DFT results

We ran DFT-r2SCAN on hexagonal TbAuGe (P6$_3$mc, No. 186) and found that its density is 11.32 g/cm³, its energy above competing phases is -101 meV/atom and its states at Fermi level is 0.13 per eV per atom.

When cubic Ca$_3$PBr$_3$ (Pm$\bar{3}$m, No. 221) is calculated with r²SCAN+rVV10, the density is 3.27 g/cm³, the energy above competing phases is 20 meV/atom and the cohesive energy is 4.12 eV/atom.

When rhombohedral RbErS$_2$ (R$\bar{3}$m, No. 166) is calculated with r²SCAN+rVV10, the density is 5.00 g/cm³ and the energy above competing phases is -112 meV/atom.

When triclinic Cu$_2$InAlSe$_2$S$_2$ (P1, No. 1) is calculated with DFT-r2SCAN, the density is 4.78 g/cm³, the energy above competing phases is 42 meV/atom and the cohesive energy is 3.82 eV/atom.

When orthorhombic Mn$_5$B$_6$ (Cmmm, No. 65) is calculated with revTPSS, the density is 6.47 g/cm³ and the states at Fermi level is 0.39 per eV per atom.

We ran DFT-r2SCAN on monoclinic KAs$_2$ (C2/m, No. 12) and found that its density is 3.58 g/cm³ and its cohesive energy is 2.65 eV/atom.

When rhombohedral Gd$_3$InO$_6$ (R$\bar{3}$, No. 148) is calculated with DFT-r2SCAN, the density is 7.53 g/cm³, the energy above competing phases is 8 meV/atom and the cohesive energy is 6.39 eV/atom.

When Fe5Co6Si (Immm) is calculated with DFT-r2SCAN, the density is 8.09 g/cm³, the energy above competing phases is 13 meV/atom, the cohesive energy is 4.97 eV/atom and the states at Fermi level is 0.29 per eV per atom.

When rhombohedral ZnNi$_4$O$_8$ (R$\bar{3}$m, No. 166) is calculated with r²SCAN+U, the density is 5.20 g/cm³ and the energy above competing phases is 89 meV/atom.

We ran r²SCAN+rVV10 on rhombohedral Pb$_4$SnSe$_5$ (R$\bar{3}$m, No. 166) and found that its density is 7.82 g/cm³, its energy above competing phases is 10 meV/atom and its cohesive energy is 3.56 eV/atom.

When tetragonal LaNbSi (P4/nmm, No. 129) is calculated with DFT-PBEsol, the density is 6.48 g/cm³, the energy above competing phases is 51 meV/atom and the states at Fermi level is 0.66 per eV per atom.

When monoclinic La$_3$MnRuS$_7$ (P2$_1$, No. 4) is calculated with DFT-r2SCAN, the density is 4.88 g/cm³, the energy above competing phases is 163 meV/atom and the cohesive energy is 5.23 eV/atom.

We ran DFT-r2SCAN on monoclinic Fe$_3$CoGa (Cm, No. 8) and found that its density is 8.23 g/cm³, its energy above competing phases is 57 meV/atom, its cohesive energy is 4.43 eV/atom and its states at Fermi level is 0.44 per eV per atom.

When cubic Mg$_{16}$ZnAl$_{12}$ (I$\bar{4}$3m, No. 217) (spin polarisation off) is calculated with DFT-r2SCAN, the density is 2.28 g/cm³, the cohesive energy is 2.48 eV/atom and the states at Fermi level is 0.289 per eV per atom.

When CaMgPd (Pnma) is calculated with DFT-r2SCAN, the density is 4.23 g/cm³, the energy above competing phases is -22 meV/atom, the cohesive energy is 3.23 eV/atom and the states at Fermi level is 0.40 per eV per atom.

We ran DFT-r2SCAN on orthorhombic LiV$_2$N$_3$ (Cmcm, No. 63) and found that its density is 4.12 g/cm³, its energy above competing phases is 9 meV/atom, its cohesive energy is 5.35 eV/atom and its states at Fermi level is 0.39 per eV per atom.

We ran DFT-r2SCAN on ZrTaC2 (R-3m) and found that its density is 10.26 g/cm³, its energy above competing phases is -19 meV/atom, its cohesive energy is 8.09 eV/atom and its states at Fermi level is 0.27 per eV per atom.

When orthorhombic Ba$_4$AlSbO$_8$ (Cmmm, No. 65) is calculated with DFT-r2SCAN, the density is 6.38 g/cm³, the energy above competing phases is -3 meV/atom and the cohesive energy is 5.42 eV/atom.

We ran r²SCAN+U+rVV10 on monoclinic Sr$_4$V$_4$O$_{11}$ (C2, No. 5) and found that its density is 5.01 g/cm³ and its energy above competing phases is 3 meV/atom.

We ran r²SCAN+rVV10 on orthorhombic Sm$_4$AlS$_2$ (Cmcm, No. 63) and found that its density is 6.30 g/cm³, its energy above competing phases is 15 meV/atom and its states at Fermi level is 0.59 per eV per atom.

We ran r²SCAN+U+rVV10 on rhombohedral Sc$_3$VO$_6$ (R$\bar{3}$, No. 148) and found that its density is 4.10 g/cm³ and its energy above competing phases is 4 meV/atom.

When Ti2Sn (P63/mmc) is calculated with DFT-r2SCAN, the density is 6.52 g/cm³, the energy above competing phases is 13 meV/atom, the cohesive energy is 4.58 eV/atom and the states at Fermi level is 0.26 per eV per atom.

We ran r²SCAN+U on monoclinic Ca$_2$TaMoO$_6$ (P2$_1$/c, No. 14) and found that its density is 6.14 g/cm³ and its energy above competing phases is -35 meV/atom.

We ran DFT-PBEsol on hexagonal Mn$_6$Si$_2$B (P$\bar{6}$2m, No. 189) and found that its density is 7.07 g/cm³, its energy above competing phases is 80 meV/atom and its states at Fermi level is 1.11 per eV per atom.